{"compound": "bare Cu(111)", "system": "ordered monolayer of the thiol C12H23F3S (R-SH → RS* + ½ H2, R = 12,12,12-trifluorododecyl), 3.64 molecules per nm², 1 per cell", "method": "rev-vdW-DF2", "remark": "not checked against measurements", "Φ_bare [eV]": 5.07}
{"compound": "Co", "space_group": "P63/mmc", "system": "interstitial N at the prismatic ⟨a⟩ edge dislocation, Burgers vector 1/3⟨11-20⟩, line along [0001], glide plane (1-100), one defect per 8.2 Å of line", "method": "RPBE", "remark": "the same calculation in r2SCAN missed its lab check in other metals", "Eb to the dislocation, positive if attractive [eV]": 0.52}
{"compound": "hydroxylated m-ZrO₂(1̄11) with 4.5 × 10¹⁴ bridging OH/cm²", "system": "reaction [C4H8O]H* + Ru(EtCp)2 → [C4H8O]Ru(EtCp)* + EtCpH (Ru(EtCp)2 = bis(ethylcyclopentadienyl)ruthenium) at a full inhibitor layer of butanal (bound by butanal + H* → C4H9O*; 3.0 per nm²), 1.33 nm² supercell", "method": "optB88-vdW//r²SCAN+rVV10", "remark": "not checked against measurements; from a constrained structure, not a true saddle", "apparent activation energy relative to the separated reactants [eV]": 1.01, "Ea from the adsorbed state [eV]": 1.89}
{"compound": "InGaZnO₄ in the amorphous state", "system": "Ga atom (bonded to 4 O at 1.81 to 1.93 Å), quenched sample no. 3, free of defects", "method": "r²SCAN", "remark": "such values missed their lab check; a learned potential made the glass", "⁷¹Ga C_Q [MHz]": 30.0, "EFG asymmetry parameter η": 0.57}
{"compound": "Mn replacing Al at the Σ5 (310) symmetric tilt boundary about [001] in the θ phase CuAl₂", "system": "solute on the Al site 2.3 Å away from the interface plane, boundary area of 0.91 nm² per solute atom", "method": "r²SCAN", "remark": "not checked against measurements", "solute binding energy relative to a substitutional site in bulk CuAl₂, negative if bound [eV]": -0.06}
{"compound": "5-layer stack of H-MoTe2 in AbA CaC AbA CaC AbA stacking", "system": "stacking notation starts at the bottom, capitals mark anions", "method": "LDA", "remark": "not checked against measurements", "⟨φ⟩_2 − ⟨φ⟩_1 (layer averages of the electrostatic potential at the atoms, numbered from the lowest layer) [mV]": 75.5, "⟨φ⟩_3 − ⟨φ⟩_2 (layer averages of the electrostatic potential at the atoms, numbered from the lowest layer) [mV]": -59.0, "⟨φ⟩_4 − ⟨φ⟩_3 (layer averages of the electrostatic potential at the atoms, numbered from the lowest layer) [mV]": 59.0, "⟨φ⟩_5 − ⟨φ⟩_4 (layer averages of the electrostatic potential at the atoms, numbered from the lowest layer) [mV]": -75.5}
{"compound": "amorphous In-Ga-Zn oxide (In:Ga:Zn = 1:1:2)", "system": "O atom (bonded to 2 In and 1 Zn; 3.10 Å from the defect) at an O vacancy holding one H (charge -1; as H on metal; the missing O was bonded to 1 Ga and 2 Zn; nearest metals Zn at 1.6 Å, Zn at 1.9 Å, Ga at 2.0 Å, Zn at 2.9 Å and Ga at 3.3 Å)", "method": "r²SCAN", "remark": "not checked against measurements; a learned potential made the glass; it may ionize in a larger cell; metals trap two of the electrons, and in HSE06 such forms are almost never as stable as charge +1; without the cell's charged background, about 0.2 eV higher per unit of positive charge; with the core hole its sign may differ", "initial-state contribution to the O 1s binding energy shift from the average over O atoms in the defect-free film [eV]": -0.78, "O 1s binding energy shift in the initial-state approximation, relative to the same atom without the defect [eV]": -0.13}
{"compound": "m-HfO₂", "system": "cobalt in an interstitial position, total spin moment of 1 μB in the -2 charge state and 0 μB in the -3 charge state", "method": "r²SCAN + one-dimensional multiphonon theory with HSE06 coupling", "remark": "one charge is never the lowest (negative U); may be a broken-symmetry spin state; other routes probably dominate; such values missed their lab check badly, and real capture can be far faster", "σn(T = 300 K) for direct multiphonon capture of an electron at a defect of charge -2 [cm²]": 1.5e-21}
{"compound": "Ag₃Sb", "space_group": "Pmmn", "system": "DFT-r2SCAN optimised structure, a0 < c0 < b0", "method": "r²SCAN", "average Fermi velocity [×10⁵ m/s]": 6.80}
{"compound": "vanadium adatom on the aluminum-terminated (101) face of D022-type Al₃V", "system": "most stable bulk-truncated termination", "method": "r²SCAN", "remark": "not checked against measurements; its lowest form is V on Al's site plus Al adatom; a lower path may exist; uses lower magnetic states in which it wasn't relaxed; this ideal face wouldn't be stable in equilibrium", "Vineyard prefactor for hopping across [010] [THz]": 39, "unstable-mode frequency at the saddle point, across [010] (magnitude) [THz]": 1.4}
{"compound": "reaction SO₂Br₂(g) + e⁻ → SOBr₂⁺(g) + O(g) + 2e⁻", "method": "CCSD(T)//ωB97X-D3(BJ)", "remark": "not checked against measurements", "reaction threshold energy from thermochemistry at 0 K [eV]": 14.22}
{"compound": "Br-precovered Mo(110) (6.2 Br per nm²) with adsorbed BH₃", "system": "surface cell area 1.12 nm²", "method": "RPBE//rev-vdW-DF2", "remark": "the same calculation in rev-vdW-DF2 missed its lab check on clean surfaces", "adsorption energy, with more negative values meaning stronger binding [eV]": -1.66, "ΔΔE_ads vs. clean surface (positive = weaker binding) [eV]": 0.78}